With r²SCAN, we obtain for wesselsite (strontium copper tetrasilicate) a net magnetization of 0.1 μ_B/atom.
With r²SCAN, we obtain for thallium tetrafluoroaluminate (TlAlF4) (#15) an ε∞ of 2.77, a refractive index n of 1.66, a birefringence of 0.110, a reflectivity below the band gap of 0.062, an electronic polarizability of 7.23 Å³ per formula unit and a wavenumber of the highest-lying longitudinal polar phonon of 767 cm⁻¹.
With r2SCAN and r2SCAN+rVV10, we obtain for InSbS (Cm) a refractive index for light polarized at θ = 9° from z and φ = 180° from x of 2.957, a refractive index for polarisation parallel to the b-axis of 3.262 and a refractive index for light polarized at θ = 81° from z and φ = 0° from x of 3.448.
With r²SCAN, we obtain for magnesium metasilicate orthopyroxene (calculated at 600 K) a phonon frequency at which cumulative κ_lat reaches 50% of the total of 96 cm⁻¹ and a phonon frequency at which cumulative κ_lat reaches 90% of the total of 334 cm⁻¹.
Calculations on BaSrMgTe3 (#62) with r2SCAN+rVV10 yield a Mg a-axis RMS displacement at 298 K of 0.122 Å, a root-mean-square displacement of magnesium atoms along b at 298 K of 0.114 Å, a 298 K rms displacement ⟨u_c²⟩^(1/2) of magnesium atoms of 0.124 Å, a Te a-axis RMS displacement at 298 K of 0.118 Å, a root-mean-square displacement of tellurium atoms along b at 298 K of 0.111 Å and a 298 K rms displacement ⟨u_c²⟩^(1/2) of tellurium atoms of 0.116 Å.
With r2SCAN+U, we obtain for CaMnF5 (#15) a ΔHf of -3.4 eV atom⁻¹.
Calculations on SrCoRhO6 (#1) with r2SCAN+U and HSE06 yield an ε(0) of 18.
Calculations on BaMg2(AsO4)2 (R-3) (at 300 K) with r²SCAN yield a κL along a of 4.2 W/(m·K), a phonon thermal conductivity along b of 4.2 W/(m·K) and a phonon thermal conductivity parallel to c of 1.6 W/(m·K).
With r2SCAN + SOC, we obtain for SrPtO3 (#63) (remark: The undoped crystal's own electrons and holes change the coefficient by 10 μV/K or more up to 10¹⁸ per cm³ at 900 K, and the second set's often at heavier doping and lower temperature too. Those values hang on the gap, and on giving electrons and holes the same relaxation time. r2SCAN usually makes a gap too narrow. HSE06 gives these bands a gap of 2.86 eV) a σ/τ (undoped, 900 K) of 0.0041 ×10¹⁸ per Ω m s.
Calculations on holes in Sr4Sn4O11 (Pm) with r2SCAN + SOC (remark: The undoped crystal's own electrons and holes change the coefficient by 10 μV/K or more up to 10¹⁹ per cm³ at 600 K and up to 10²⁰ at 900 K, and the second set's often at heavier doping and lower temperature too. Those values, of which some even have their sign reversed, hang on the gap, and on giving electrons and holes the same relaxation time. r2SCAN usually makes a gap too narrow. HSE06 gives these bands a gap of 0.64 eV) yield a 600 K Seebeck coefficient when doped to 1e+18 carriers per cubic centimeter of -122 μV/K, a 600 K Seebeck coefficient when doped to 1e+19 carriers per cubic centimeter of 271 μV/K, a 600 K Seebeck coefficient when doped to 1e+20 carriers per cubic centimeter of 232 μV/K and a 600 K Seebeck coefficient when doped to 1e+21 carriers per cubic centimeter of 66 μV/K.
With r²SCAN, we obtain for BaCaZnF6 (#74) (remark: has imaginary modes) a minimum phonon frequency (negative if imaginary) of -56 cm⁻¹ and a phonon cutoff frequency of 514 cm⁻¹.
Calculations on BaSrSn (#62) with r²SCAN yield a 1D u_rms(Ba) at 298 K of 0.161 Å, a 1D u_rms(Sr) at 298 K of 0.165 Å and a 1D u_rms(Sn) at 298 K of 0.150 Å.
With HSE06 + SOC, we obtain for CaSn4Te5 (#71) a Seebeck coefficient along a at zero doping and T = 300 K of 235 μV/K, a Seebeck coefficient along a at zero doping and T = 600 K of 188 μV/K, a Seebeck coefficient along a at zero doping and T = 900 K of 155 μV/K, a Sb (undoped, 300 K) of 80 μV/K, a Sb (undoped, 600 K) of -4 μV/K and a Sb (undoped, 900 K) of -5 μV/K.
With r2SCAN+rVV10, we obtain for In3Se4 (#166) a 1D u_rms(In) at 0 K of 0.044 Å and a 1D u_rms(Se) at 0 K of 0.045 Å.
With HSE, we obtain for Ag2Mo3Te3O16 (#5) an ε∞ of 4.38, a refractive index n of 2.09, a birefringence of 0.106, a reflectivity below the band gap of 0.125 and an electronic polarizability of 43.3 Å³ per formula unit.
Calculations on electrons as charge carriers in SrCaMgAs2 (#36) with r2SCAN + SOC yield a 300 K Seebeck coefficient when doped to 1e+18 carriers per cubic centimeter of -396 μV/K, a 300 K Seebeck coefficient when doped to 1e+19 carriers per cubic centimeter of -206 μV/K and a 300 K Seebeck coefficient when doped to 1e+20 carriers per cubic centimeter of -65 μV/K.